Calculated properties

crystal & space group & case & functional & strain normal to the (11-20) plane [%] \\
\hline
trigonal Ga$_{2}$Al$_{4}$AsBi$_{5}$ & P3m1, #156 & (11$\bar{2}$0)-plane biaxial strain: -2% & DFT-PBEsol & 1.542 \\